First-principles data

We ran PBEsol on LaMnSbO<sub>6</sub> (P312) and found that its shear modulus (VRH average) is 57.38 GPa, its Young's modulus (Voigt–Reuss–Hill average) is 152.5 GPa, its C11 is 261.4 GPa, its C12 is 130.1 GPa, its C13 is 100.5 GPa and its C33 is 182.3 GPa. We ran PET-OMAD-S (machine-learned potential) on Ge2SnS4 (C2/m) and found that its shear modulus (VRH average) is 25.07 GPa, its Young's modulus (Voigt–Reuss–Hill average) is 63.47 GPa, its highest phonon frequency at q = 0 for the cell used in the calculation is 294.2 1/cm, its Poisson's ratio ν<sub>H</sub> in the Hill approximation is 0.266, its longitudinal sound velocity v<sub>l</sub> (polycrystalline) is 4.260 km/s and its polycrystalline transverse sound velocity is 2.405 km/s. When Y<sub>3</sub>Tl<sub>3</sub>ZrTe<sub>8</sub> (R-3m) is calculated with PBEsol, the shear modulus (VRH average) is 20.25 GPa, the Young's modulus (Voigt–Reuss–Hill average) is 49.80 GPa, the C11 is 59.11 GPa, the C12 is 15.19 GPa, the C13 is 19.63 GPa and the C33 is 49.41 GPa. We ran SevenNet-l3i5 (machine-learned potential) on Cu<sub>2</sub>ZnGeTeSe<sub>3</sub> (P1) and found that its shear modulus (VRH average) is 19.84 GPa, its Young's modulus (Voigt–Reuss–Hill average) is 53.35 GPa, its highest phonon frequency at q = 0 for the cell used in the calculation is 231.0 1/cm, its mixing enthalpy with respect to I-4 Cu<sub>2</sub>ZnGeTe<sub>4</sub> and I-4 Cu<sub>2</sub>ZnGeSe<sub>4</sub> is 7.175 meV/atom, its Poisson's ratio ν<sub>H</sub> in the Hill approximation is 0.344 and its longitudinal sound velocity v<sub>l</sub> (polycrystalline) is 3.902 km/s.